Simulation summary

We ran r2SCAN+rVV10 shifted to the HSE06 gap on α-lead monoxide and found that its refractive index at long wavelengths is 2.42, its electronic permittivity is 5.84, its refractive index at 589 nm is 2.56, its birefringence at long wavelengths is 0.092, its birefringence at 589 nm is 0.103 and its onset of direct absorption at 1 per μm is 3.27 eV. Experimentally, it has a refractive index of 2.61 (litharge) and a size of the birefringence of 0.13 (litharge, at 671 nm, ordinary minus extraordinary index, Li light).
When SrAgF₆ [R3̄m] is calculated with r2SCAN, the absorption of a small sphere in water (400 to 700 nm) is 11 μm²/μm³ and the absorption of a small sphere in water (700 to 1350 nm) is 6.3 μm²/μm³.
We ran r2SCAN on Y₆PtCu₂ [Immm] and found that its unscreened plasma energy of free electrons is 1.84 eV, its least unscreened plasma energy over polarisations is 1.61 eV, its lowest plasmon is 12.22 eV, its plasmonic quality −ε1/ε2 at 633 nm is 0.19, its sunlight absorbed by an opaque piece is 42 % and its daylight through a 10 nm film is 25 %.
We ran r2SCAN on Fe₄Co [R3̄m] and found that its shear modulus is 96.2 GPa, its Young's modulus is 247 GPa, its Poisson ratio is 0.28, its density is 8.13 g/cm³, its hydrostatic bulk modulus is 190 GPa and its universal anisotropy index is 0.52.